Calculated properties

We ran r²SCAN on BiCm3Sn4O14 (R-3m) and found that its depth of the other spin channel's band edge below the valence band maximum is 0.14 eV and its opposite-spin conduction band edge above the CBM is 0.05 eV. When BaNiIO6 (P312) is calculated with r²SCAN, the depth of the other spin channel's band edge below the valence band maximum is 0.68 eV and the opposite-spin conduction band edge above the CBM is 0.94 eV. When Rb2PuSe3 (C2/m) is calculated with r²SCAN+rVV10, the depth of the other spin channel's band edge below the valence band maximum is 0.37 eV and the opposite-spin conduction band edge above the CBM is 1.49 eV. We ran r²SCAN+rVV10 on C11H8Cl2CuN2O (P-1) and found that its depth of the other spin channel's band edge below the valence band maximum is 0.09 eV and its opposite-spin conduction band edge above the CBM is 0.19 eV.